Simulation summary

| Crystal | Space group | Method | Mean atoms-in-molecules (AIM) basin volume for Y [Å^3] | Mean atoms-in-molecules (AIM) basin volume for Pd [Å^3] | Mean atoms-in-molecules (AIM) basin volume for Pt [Å^3] | Mean atoms-in-molecules (AIM) basin volume for Zn [Å^3] |
|---|---|---|---|---|---|---|
| YPdPtZn | R3m | r²SCAN | 14.8 | 21.3 | 24.8 | 13.8 |